Mo3Nb2Ta [P4/mmm], (101)-oriented surface, slab thickness = 12.1 Å by DFT-PBEsol -> WF 3.81 eV
TaVCSe2 [P3m1], atomically thin sheet, 1-layer by DFT (LDA) (remark: doubtful) -> WF 5.07 eV
Mg3Sr4, slab model of the (110) surface, t ≈ 9 Å, outermost Mg atoms replaced with Ca by DFT (LDA) -> WF 1.41 eV
Hf3Pd2NiGaAl2, (010) film, about 12 Å thick ({10-10} on the underlying hexagonal axes), with Pt for the outermost Pd by DFT (r2SCAN) -> WF 4.23 eV
Pd3Se4 [C2/m], (110)-oriented surface, slab thickness = 10.9 Å by rMS-RPBEl -> WF 5.03 eV
ZrTiSn, (001) film, about 8 Å thick (on the ordered crystal's own axes) by DFT-PBEsol -> WF 3.57 eV
SnCuCa [P-62m], (10-10)-oriented surface, slab thickness = 6.4 Å by DFT (r2SCAN) -> WF 2.90 eV
MoTaS4 [Pmma], atomically thin sheet, 3L by vdW-DF3-opt2 -> WF 6.23 eV
CrW8 [I4/mmm], (110)-oriented surface, slab thickness = 13.2 Å by TASK -> WF 4.57 eV
RuBaP [P4/nmm], (100)-oriented surface, slab thickness = 4.0 Å by DFT (LDA) -> WF 3.73 eV
In4SnTe5 [I4/mmm], (100) surface, 8.8 Å film by r²SCAN+SOC -> WF 4.49 eV
MgPt5Pd2 [I4/mmm], (100) surface, 7.8 Å film by hybrid DFT (HSE06) -> WF 5.05 eV